{"compound": "diamond cubic Si", "system": "interstitial iron, charge 0, spin 1, about Td symmetry, nucleus: Fe with 10 Si at 2.39 to 2.74 Å, part of the defect and with the most spin", "method": "DD-PBE0 on HSE06 geometries", "remark": "transition-metal guests' couplings missed their lab check; the orbital term is left out, and may be large", "isotropic component of the ⁵⁷Fe A tensor [MHz]": -16.9, "axial component T of the ⁵⁷Fe hyperfine tensor (A∥ = a_iso + 2T) [MHz]": 0.00}
{"compound": "amorphous InGaZnO4 with a low mass density of 5.24 g cm⁻³", "system": "Zn atom (bonded to 5 O at 1.99 to 2.19 Å) (the higher in coupling of 2 such), pristine structure from quench run 5", "method": "r2SCAN with semicore states", "remark": "such values missed their lab check; a learned potential made the glass", "QCC C_Q for Zn-67 [MHz]": 19.9}
{"compound": "layered hexagonal (held flat) AlN with Y on 8.33% of the cation sites, with the dopants confined to every second basal plane", "system": "stress-free, Al44Y4N48 cell", "method": "r2SCAN", "remark": "not checked against measurements", "energy relative to the wurtzite-type (B4) structure [meV per formula unit]": 263.2}
{"compound": "monoclinic HfO2", "space_group": "P21/c", "system": "tin atom occupying a hafnium lattice site neighboring a missing oxygen atom, on O bonded to 3 Hf at 2.08 Å on average, magnetization 1 μB per cell at charge +1 and 0 μB per cell at charge 0", "method": "HSE06", "remark": "one charge is never the lowest (negative U)", "E(1+/0) - E_VBM [eV]": 2.75, "E_CBM - E(1+/0) [eV]": 2.97}